Simulation summary

According to r2SCAN, BTiW (space group Cmcm) has an intensity reflection coefficient at 450 nm of 51 %, an intensity reflection coefficient at 550 nm of 51 %, an intensity reflection coefficient at 633 nm of 54 % and an intensity reflection coefficient at 650 nm of 54 %. At the r2SCAN level, Mo3NiTi4 (space group Pmmm) shows an intensity reflection coefficient at 450 nm of 54 %, an intensity reflection coefficient at 550 nm of 56 %, an intensity reflection coefficient at 633 nm of 60 % and an intensity reflection coefficient at 650 nm of 61 %. At the r²SCAN+rVV10 level, Bi2SbSc4Se (space group P2/m) shows an intensity reflection coefficient at 450 nm of 43 %, an intensity reflection coefficient at 550 nm of 41 %, an intensity reflection coefficient at 633 nm of 40 % and an intensity reflection coefficient at 650 nm of 40 %. At the r2SCAN level, B4CeNi (space group I4/mmm) shows an intensity reflection coefficient at 450 nm of 46 %, an intensity reflection coefficient at 550 nm of 47 %, an intensity reflection coefficient at 633 nm of 52 % and an intensity reflection coefficient at 650 nm of 53 %. At the r2SCAN level, Heusler Pt2ScSn shows an intensity reflection coefficient at 450 nm of 30 %, an intensity reflection coefficient at 550 nm of 40 %, an intensity reflection coefficient at 633 nm of 67 % and an intensity reflection coefficient at 650 nm of 70 %. According to r2SCAN, AlHf4In5 (space group P4/m) has an intensity reflection coefficient at 450 nm of 52 %, an intensity reflection coefficient at 550 nm of 50 %, an intensity reflection coefficient at 633 nm of 52 % and an intensity reflection coefficient at 650 nm of 52 %. According to r²SCAN+U, CuPtO2 (space group Pmmm) has an intensity reflection coefficient at 450 nm of 27 %, an intensity reflection coefficient at 550 nm of 38 %, an intensity reflection coefficient at 633 nm of 41 % and an intensity reflection coefficient at 650 nm of 43 %. According to r2SCAN, Au7Al3 (space group P63mc) has an intensity reflection coefficient at 450 nm of 65 %, an intensity reflection coefficient at 550 nm of 64 %, an intensity reflection coefficient at 633 nm of 66 % and an intensity reflection coefficient at 650 nm of 67 %. At the r2SCAN level, LaMgAu4Al2 (space group R-3m) shows an intensity reflection coefficient at 450 nm of 54 %, an intensity reflection coefficient at 550 nm of 61 %, an intensity reflection coefficient at 633 nm of 66 % and an intensity reflection coefficient at 650 nm of 67 %. At the r2SCAN level, Au2TiZn (space group Fm-3m) shows an intensity reflection coefficient at 450 nm of 46 %, an intensity reflection coefficient at 550 nm of 38 %, an intensity reflection coefficient at 633 nm of 42 % and an intensity reflection coefficient at 650 nm of 44 %. According to r2SCAN, HfS (hafnium monosulfide) (space group P63/mmc) has an intensity reflection coefficient at 450 nm of 47 %, an intensity reflection coefficient at 550 nm of 50 %, an intensity reflection coefficient at 633 nm of 53 % and an intensity reflection coefficient at 650 nm of 53 %. According to r2SCAN, Ir7Nb5 (space group Pmm2) has an intensity reflection coefficient at 450 nm of 58 %, an intensity reflection coefficient at 550 nm of 59 %, an intensity reflection coefficient at 633 nm of 60 % and an intensity reflection coefficient at 650 nm of 60 %.